Simulation summary

Ga₂B₅N₆P (R3m, #160) by PET-MAD-S 1.6 (machine-learned potential) (remark: without LO-TO splitting) → highest Γ-point phonon frequency 1215 cm⁻¹
Al₂In₃N₄As (R3m, #160), -1% biaxial strain in the (10-10) plane by DFT-PBEsol → lowest zone-centre optic mode frequency (negative when imaginary) 41.08 cm⁻¹
CdPbF6 (R-3) by optPBE-vdW → V/N 15.9 Å3/atom
Al₂Ga₃InN₆ (C222, #21) by DFT-PBEsol → static relative permittivity 10.3
PtZnLa₂O₆ (R3̄, #148) by DFT-r2SCAN → V/N 12.5 Å3/atom
MoTi₃N₄ (P6̄m2, #187) by DFT-r2SCAN → crystallographic density D_x 6.298 g/cm3, average distance from each atom to its closest neighbor 2.136 Å, length of lattice vector a 5.746 Å, lattice parameter c 2.725 Å, mean distance between the titanium site and the 6 closest atoms 2.142 Å
Ca₂AsPS₆ (R3, #146), -1% biaxial strain in the (0001) plane by r2SCAN+D3(BJ) → strain-induced change in total energy 1.410 meV per atom, average in-plane normal stress (+ tensile, − compressive) -0.951 GPa
RuIrLa₄Ca₄ (I4/mmm, #139) by DFT-PBEsol → DOS near E_F (about ±0.2 eV) 0.894 states/eV per atom
CuBa₂O₂F (R3̄m, #166) by DFT-PBEsol (remark: doubtful) → hole effective mass m_h* harmonically averaged over directions 5.097 m₀
Cd₂CaGeSi (I4mm, #107), on the lattice of CaAg2GeSi by DFT-PBEsol → ρ_0 × λ (∥ c) 11.07 10⁻¹⁶ Ω m²
AgNaTe (P6₃/mmc, #194) by DFT-PBEsol → E_form -0.49 eV/atom
MgPd2As (Fm-3m) by WC → V/N 15.7 Å3/atom